Simulation summary

Task: estimate the ωB97M-V//PBE0-D3(BJ) result for the gas-phase reaction IrCp(CO)(NMe3) → IrCp(NMe3) + CO (remark: not checked against measurements; a species has a lower, rearranged form).
Answer: bond dissociation enthalpy at 298 K 262.6 kJ mol⁻¹, ΔG_r at 298 K and 1 bar 210 kJ mol⁻¹, ΔG_r at 500 K and 1 bar 175 kJ mol⁻¹ and ΔG_r at 700 K and 1 bar 139 kJ mol⁻¹

Task: estimate the PBE0-D3(BJ) result for the gas-phase reaction LaCl2(NHtBu) → LaCl2 + NHtBu (remark: not checked against measurements).
Answer: bond dissociation enthalpy at 298 K 384.1 kJ mol⁻¹ and ΔS_rxn at 298 K and 1 bar 171 J/(mol K)

Q: What does PBE0-D3(BJ) give for the gas-phase reaction Fe(C2H4)(CO)4 → Fe(C2H4)(CO)3 + CO (remark: this method missed its lab check; a ground state's spin is unsure)?
A: The bond dissociation enthalpy at 298 K is 142.6 kJ mol⁻¹ and the ΔS_rxn at 298 K and 1 bar is 195 J/(mol K).

Task: estimate the CCSD(T)//PBE0-D3(BJ) result for the gas-phase reaction YPh3 → YPh2 + Ph (remark: not checked against measurements).
Answer: bond dissociation enthalpy at 298 K 340.3 kJ mol⁻¹

Task: estimate the PBE0-D3(BJ) result for the gas-phase reaction SiMe3(CF3) → SiMe2(CF3) + Me.
Answer: bond dissociation enthalpy at 298 K 378.7 kJ mol⁻¹ and ΔS_rxn at 298 K and 1 bar 173 J/(mol K)

Q: What does ωB97M(2)//PBE0-D3(BJ) give for the gas-phase reaction Si(OEt)4 → Si(OEt)3 + OEt (remark: not checked against measurements)?
A: The bond dissociation enthalpy at 298 K is 521.7 kJ mol⁻¹.

Task: estimate the PBE0-D3(BJ) result for the gas-phase reaction CoF → Co + F.
Answer: bond dissociation enthalpy at 298 K 415.3 kJ mol⁻¹ and ΔS_rxn at 298 K and 1 bar 106 J/(mol K)

Task: estimate the ωB97M(2)//PBE0-D3(BJ) result for the gas-phase reaction BCl2(NMe2) → BCl2 + NMe2 (remark: not checked against measurements).
Answer: bond dissociation enthalpy at 298 K 531.5 kJ mol⁻¹

Task: estimate the CCSD(T)//PBE0-D3(BJ) result for the gas-phase reaction SiMe3(dmae) → SiMe3 + dmae (dmae: 2-dimethylaminoethoxo) (remark: not checked against measurements).
Answer: bond dissociation enthalpy at 298 K 497.9 kJ mol⁻¹

Task: estimate the CCSD(T)//PBE0-D3(BJ) result for the gas-phase reaction InCl2(OEt) → InCl(OEt) + Cl (remark: not checked against measurements).
Answer: bond dissociation enthalpy at 298 K 359.9 kJ mol⁻¹

Q: What does ωB97M-V//PBE0-D3(BJ) give for the gas-phase reaction Ru(Me-amd)2(CO)2 → Ru(Me-amd)2(CO) + CO (Me-amd: N,N'-dimethylacetamidinato) (remark: this method missed its lab check)?
A: The bond dissociation enthalpy at 298 K is 162.8 kJ mol⁻¹, the ΔG_r at 298 K and 1 bar is 114 kJ mol⁻¹, the ΔG_r at 500 K and 1 bar is 79 kJ mol⁻¹ and the ΔG_r at 700 K and 1 bar is 45 kJ mol⁻¹.

Q: What does PBE0-D3(BJ) give for the gas-phase reaction W(iPr)F5 → WF5 + iPr?
A: The bond dissociation enthalpy at 298 K is 177.6 kJ mol⁻¹ and the ΔS_rxn at 298 K and 1 bar is 211 J/(mol K).

Q: What does CCSD(T)//PBE0-D3(BJ) give for the gas-phase reaction SiMe3(CH2Ph) → SiMe3 + CH2Ph?
A: The bond dissociation enthalpy at 298 K is 335.8 kJ mol⁻¹.

Q: What does ωB97M-V//PBE0-D3(BJ) give for the gas-phase reaction In(acnac) → In + acnac (acnac: 4-methylamino-3-penten-2-onato) (remark: not checked against measurements; spin-orbit coupling is treated only roughly)?
A: The bond dissociation enthalpy at 298 K is 342.7 kJ mol⁻¹, the ΔG_r at 298 K and 1 bar is 300 kJ mol⁻¹, the ΔG_r at 500 K and 1 bar is 271 kJ mol⁻¹ and the ΔG_r at 700 K and 1 bar is 243 kJ mol⁻¹.

Task: estimate the ωB97M(2)//PBE0-D3(BJ) result for the gas-phase reaction Si(allyl)Me3 → SiMe3 + allyl (remark: not checked against measurements).
Answer: bond dissociation enthalpy at 298 K 327.1 kJ mol⁻¹

Task: estimate the r2SCAN-D4//PBE0-D3(BJ) result for the gas-phase reaction SeHEt → SeH + Et.
Answer: bond dissociation enthalpy at 298 K 241.7 kJ mol⁻¹

Task: estimate the CCSD(T)//PBE0-D3(BJ) result for the gas-phase reaction IrCp(CO)(NCMe) → IrCp(NCMe) + CO (NCMe: acetonitrile) (remark: not checked against measurements).
Answer: bond dissociation enthalpy at 298 K 268.0 kJ mol⁻¹

Q: What does PBE0-D3(BJ) give for the gas-phase reaction Si(NiPr2)(OMe)3 → Si(OMe)3 + NiPr2 (remark: not checked against measurements)?
A: The bond dissociation enthalpy at 298 K is 400.7 kJ mol⁻¹ and the ΔS_rxn at 298 K and 1 bar is 211 J/(mol K).

Task: estimate the ωB97M-V//PBE0-D3(BJ) in PySCF result for the gas-phase reaction AgCl(OH2) → AgCl + H2O (remark: not checked against measurements).
Answer: bond dissociation enthalpy at 298 K 71.7 kJ mol⁻¹

Task: estimate the ωB97M(2)//PBE0-D3(BJ) result for the gas-phase reaction SiEt4 → SiEt3 + Et.
Answer: bond dissociation enthalpy at 298 K 374.9 kJ mol⁻¹

Task: estimate the r2SCAN-D4//PBE0-D3(BJ) result for the gas-phase reaction Mo(OiPr)4 → Mo(OiPr)3 + OiPr (remark: not checked against measurements; a ground state's spin is unsure).
Answer: bond dissociation enthalpy at 298 K 324.7 kJ mol⁻¹

Q: What does CCSD(T)//PBE0-D3(BJ) give for the gas-phase reaction WF5(SMe) → WF5 + SMe (remark: not checked against measurements)?
A: The bond dissociation enthalpy at 298 K is 228.1 kJ mol⁻¹.

Task: estimate the ωB97M(2)//PBE0-D3(BJ) result for the gas-phase reaction InH3(NH3) → InH3 + NH3 (remark: this method missed its lab check).
Answer: bond dissociation enthalpy at 298 K 74.2 kJ mol⁻¹

Q: What does ωB97M-V//PBE0-D3(BJ) give for the gas-phase reaction Ge(NH2)2(NMe2)2 → Ge(NH2)(NMe2)2 + NH2 (remark: not checked against measurements)?
A: The bond dissociation enthalpy at 298 K is 361.8 kJ mol⁻¹, the ΔG_r at 298 K and 1 bar is 310 kJ mol⁻¹, the ΔG_r at 500 K and 1 bar is 274 kJ mol⁻¹ and the ΔG_r at 700 K and 1 bar is 238 kJ mol⁻¹.

Task: estimate the ωB97M-V//PBE0-D3(BJ) result for the gas-phase reaction PtCpMe3 → PtMe3 + Cp (remark: not checked against measurements).
Answer: bond dissociation enthalpy at 298 K 308.2 kJ mol⁻¹, ΔG_r at 298 K and 1 bar 244 kJ mol⁻¹, ΔG_r at 500 K and 1 bar 201 kJ mol⁻¹ and ΔG_r at 700 K and 1 bar 158 kJ mol⁻¹

Task: estimate the CCSD(T)//PBE0-D3(BJ) result for the gas-phase reaction GeH → Ge + H.
Answer: bond dissociation enthalpy at 298 K 268.4 kJ mol⁻¹

Task: estimate the PBE0-D3(BJ) result for the gas-phase reaction Pd(iPr-amd)2 → Pd(iPr-amd) + iPr-amd (iPr-amd: N,N'-diisopropylacetamidinato) (remark: not checked against measurements).
Answer: bond dissociation enthalpy at 298 K 310.4 kJ mol⁻¹ and ΔS_rxn at 298 K and 1 bar 243 J/(mol K)

Q: What does ωB97M(2)//PBE0-D3(BJ) give for the gas-phase reaction BMe2(CH2tBu) → BMe2 + CH2tBu (remark: not checked against measurements)?
A: The bond dissociation enthalpy at 298 K is 421.0 kJ mol⁻¹.

Task: estimate the PBE0-D3(BJ) result for the gas-phase reaction CuCl2 → CuCl + Cl.
Answer: bond dissociation enthalpy at 298 K 267.6 kJ mol⁻¹ and ΔS_rxn at 298 K and 1 bar 121 J/(mol K)

Task: estimate the ωB97M(2)//PBE0-D3(BJ) result for the gas-phase reaction In(OMe) → In + OMe (remark: not checked against measurements; spin-orbit coupling is treated only roughly).
Answer: bond dissociation enthalpy at 298 K 335.1 kJ mol⁻¹

Task: estimate the CCSD(T)//PBE0-D3(BJ) result for the gas-phase reaction ZnMeCl → ZnCl + Me (remark: the same calculation in ωB97M-V missed its lab check).
Answer: bond dissociation enthalpy at 298 K 327.0 kJ mol⁻¹

Task: estimate the ωB97M(2)//PBE0-D3(BJ) result for the gas-phase reaction BCl(NH2)2 → B(NH2)2 + Cl (remark: not checked against measurements).
Answer: bond dissociation enthalpy at 298 K 519.5 kJ mol⁻¹